DFT results

r2SCAN+U gives MoBO3 (R-3c) (remark: without LO-TO splitting) a maximum zone-center phonon frequency (no LO-TO splitting) of 1267 1/cm. r2SCAN gives Sr8Be2GeSi5B4O28 (P1) (remark: without LO-TO splitting) a maximum zone-center phonon frequency (no LO-TO splitting) of 1428 1/cm. r2SCAN gives BeSiP2 (Pna21) (remark: without LO-TO splitting) a maximum zone-center phonon frequency (no LO-TO splitting) of 606 1/cm. r2SCAN predicts that PbIn2S4 (Pnma) (remark: without LO-TO splitting) has a maximum zone-center phonon frequency (no LO-TO splitting) of 328 1/cm. r2SCANh gives LaAgTi2O6 (R32) (remark: without LO-TO splitting) a maximum zone-center phonon frequency (no LO-TO splitting) of 834 1/cm. HSE06 predicts that Hf2GeO6 (P4_2/mnm) (remark: without LO-TO splitting) has a maximum zone-center phonon frequency (no LO-TO splitting) of 814 1/cm. r2SCANh gives CdGe4Te4Se (P3m1) (remark: without LO-TO splitting) a maximum zone-center phonon frequency (no LO-TO splitting) of 192 1/cm. HSEsol predicts that HgBe4Te5 (I-4) (remark: without LO-TO splitting) has a maximum zone-center phonon frequency (no LO-TO splitting) of 490 1/cm. r2SCAN predicts that ordered Ge0.5Si0.5As (Pm) (remark: without LO-TO splitting) has a maximum zone-center phonon frequency (no LO-TO splitting) of 511 1/cm. r2SCAN gives La8LuSc5Al2O24 (P-1) (remark: without LO-TO splitting) a maximum zone-center phonon frequency (no LO-TO splitting) of 701 1/cm. r2SCAN+rVV10 predicts that In8As2Se9 (P3) (remark: without LO-TO splitting) has a maximum zone-center phonon frequency (no LO-TO splitting) of 250 1/cm. r2SCAN gives Ge4SiO4TeSe5 (P-4) (remark: without LO-TO splitting) a maximum zone-center phonon frequency (no LO-TO splitting) of 1000 1/cm.